Simulation summary

## PtAg4 (R-3m)
PET-OMat-S (machine-learned potential) results
Hill shear modulus: 33.81 GPa
VRH-averaged elastic modulus E: 92.15 GPa
single-crystal elastic constant C11: 181.7 GPa
single-crystal elastic constant C12: 90.43 GPa
single-crystal elastic constant C13: 74.23 GPa
single-crystal elastic constant C33: 169.4 GPa

## ordered LiAg2Sn0.5Ge0.5 (No. 123), (1+1) SL
RPBE results
near-Fermi-level density of states (DOS, window half-width ≈ 0.4 eV): 0.229 states/eV per atom

## LaNiC2 (No. 38)
r²SCAN+rVV10 results
near-Fermi-level density of states (DOS, window half-width ≈ 0.4 eV): 0.414 states/eV per atom

## RbAgY2F8 (No. 10), (1+1) SL
HSE06@PBE results
calculated band gap E_g: 5.1 eV

## SnSTe, ultrathin sheet
r²SCAN+rVV10 results
remark: doubtful
workfunction: 5.7 eV

## ordered Ba0.5Ca0.5Al2PbSi (No. 156), (1+1) SL
MACE-MPA-0 (machine-learned potential) results
volume: 26 Å³ per atom

## Zn2PBr, ultrathin sheet
HSE results
remark: doubtful
CBM depth below vacuum: 3.5 eV

## ordered ZnTe0.25Se0.25S0.5 (No. 8), (1+1) SL
r²SCAN results
electron band mass: 0.17 m0

## half-Heusler TiNiGe (F-43m)
GGA-PBE results
formation enthalpy: -0.6 eV per atom

## Bi2Se3, ultrathin sheet, 2L, θ = 0°, Se aligned over a deeper Se atom
PBE+D3(BJ) results
unit cell dimension a: 4.128 Å
average nearest-neighbor distance: 2.900 Å
distance between the outermost atomic planes: 16.55 Å
distance between the centres of the two layers: 9.533 Å

## GaS, sheet
revPBE+D3(BJ) results
calculated band gap E_g: 2.6 eV

## FeBr2, ultrathin sheet
HSE results
maximum spin magnetic moment on a single atom: 3.634 μ_B

## Nb2Mo2W2IrPt (P1), 4 + 4 superlattice
PW91 results
near-Fermi-level density of states (DOS, window half-width ≈ 0.4 eV): 1.008 states/eV per atom

## ZnSiO3 (No. 12)
revPBE results
formation enthalpy: -1.9 eV per atom
lab value: ZnSiO3 (orthorhombic, Pbca): formation enthalpy -1232 kJ/mol

## ordered Hf0.5Zr0.5SeTe (No. 12), (2+2) SL
PBE+D3(BJ) results
average nearest-neighbor distance around Hf (CN = 6): 2.771 Å
average nearest-neighbor distance around Zr (CN = 6): 2.789 Å

## CdMg3Se2S2 (Cm), 1 + 1 superlattice
PET-MAD-S 1.6+D3(BJ) (machine-learned potential) results
compression modulus: 55 GPa